{"compound": "Sr2CoTaO6", "space_group": "Fm-3m", "method": "HSEsol", "computed maximum bandgap in the neighbourhood of the Fermi energy [eV]": 3.865, "computed E_LUMO − E_HOMO [eV]": 3.865}
{"compound": "wolframite-type NiWO4(010) surface", "system": "11.2 Å slab", "method": "HSE06", "remark": "not the ground state", "average nearest-neighbor distance [Å]": 1.833, "vertical distance between the film's topmost and bottommost nuclei [Å]": 10.59, "minimum atomic pair distance r_min [Å]": 1.748}
{"compound": "Cs4BeP2(11-20) surface", "space_group": "R-3m", "system": "14.9 Å slab", "method": "r2SCAN+SOC", "remark": "doubtful: it includes the strain energy of another functional's geometry", "surface energy [J m⁻²]": 0.3}
{"compound": "SrIn", "space_group": "C2/m", "method": "PBEsol", "density of states within about 0.4 eV of the Fermi energy [states/eV per atom]": 0.489}
{"compound": "Zr3FeN(110) surface", "space_group": "Cmcm", "system": "6.2 Å slab", "method": "HSE06", "WF [eV]": 2.9}
{"compound": "Ta5Si3", "space_group": "Fmmm", "system": "Mn_Si (10-fold site), substituted fraction x = 1/12", "method": "PBEsol", "substitutional energy [eV]": 2.2}
{"compound": "Sr3Au2In7(100) surface", "space_group": "C2/m", "system": "5.0 Å slab", "method": "HSE06", "WF [eV]": 3.5}
{"compound": "MnCo5Ge3", "space_group": "P63/mcm", "method": "r2SCAN", "remark": "not the ground state", "a-axis lattice constant [Å]": 7.015, "lattice parameter c [Å]": 5.008}
{"compound": "ordered Hf0.5Ti0.5N", "space_group": "P63/mmc", "method": "rev-vdW-DF2", "remark": "doubtful: it includes the strain energy of another functional's geometry", "formation energy [eV atom⁻¹]": -1.9}
{"compound": "Ti2CoCu", "space_group": "Fm-3m", "method": "PBEsol", "formation energy [eV atom⁻¹]": -0.2}
{"compound": "YCuSTe(010) surface", "space_group": "P21/c", "system": "11.0 Å slab", "method": "r2SCAN", "electron affinity (EA) [eV]": 4.6}
{"compound": "TaNb7As3P5", "space_group": "C2", "system": "neutral P vacancy (site 1 of 3), 32-atom cell, from the pure elements", "method": "r2SCAN-L", "remark": "doubtful: it includes the strain energy of another functional's geometry", "energy of formation [eV]": 4.4}
{"compound": "MnCo5Al4", "space_group": "P4/mmm", "system": "neutral C_i, vs. pure elements, 40 atoms/cell", "method": "PBEsol", "energy of formation [eV]": 1.5}
{"compound": "PtNi2CuAl4", "space_group": "P4mm", "system": "Ge substituting for Al (next to 6 Al and 8 Ni), 1 in 16", "method": "PBEsol", "density of states within about 0.4 eV of the Fermi energy [states/eV per atom]": 0.341}
{"compound": "PtAg3Zn4", "system": "film with its surfaces parallel to the (110) planes, ~8 Å thick, outermost Ag replaced by In", "method": "GAM", "WF [eV]": 4.1}
{"compound": "Zr4GaSnC2(11-20) surface", "space_group": "P-6m2", "system": "6.6 Å slab", "method": "HSE06", "computed electronic band gap [eV]": 0.0}
{"compound": "SrGe2I6", "space_group": "C2/m", "system": "two-dimensional crystal, thickness 1 layer", "method": "LDA", "electron affinity (EA) [eV]": 4.0}
{"compound": "ordered AlP0.25As0.375Sb0.375", "space_group": "Cm", "system": "neutral V_As (site 2 of 3), supercell of 32 atoms", "method": "r2SCAN", "remark": "doubtful", "M_tot per cell [Bohr magnetons]": 0.111, "maximum local spin moment [Bohr magnetons]": 0.039}
{"compound": "YPtZnAl2", "space_group": "I4mm", "system": "neutral V_Y, supercell of 25 atoms", "method": "r2SCAN+SOC", "density of states within about 0.4 eV of the Fermi energy [states/eV per atom]": 0.460}
{"compound": "Y3CBi", "space_group": "P4/mbm", "method": "PET-OMAD-S (machine-learned potential)", "remark": "doubtful", "incompressibility [GPa]": 77}
{"compound": "SnPt2S2Se4", "space_group": "C2/m", "system": "Cl_Se (next to 3 Pt), substituted fraction x = 1/12", "method": "rVV10", "density of states within about 0.4 eV of the Fermi energy [states/eV per atom]": 0.275}
{"compound": "Ni3Al", "space_group": "Pmmn", "system": "(100) surface, 6.1 Å film", "method": "MS-PBEl", "density of states within about 0.2 eV of the Fermi energy [states/eV per atom]": 1.412}
{"compound": "Ti2Pd2GaBi", "space_group": "I-42d", "system": "neutral Pd_Bi, supercell of 24 atoms", "method": "HSE06", "computed maximum bandgap in the neighbourhood of the Fermi energy [eV]": 0.219, "computed E_LUMO − E_HOMO [eV]": 0.000}
{"compound": "Ni3Sn2Sb2(010) surface", "space_group": "Cm", "system": "6.0 Å slab", "method": "r2SCAN", "WF [eV]": 4.5}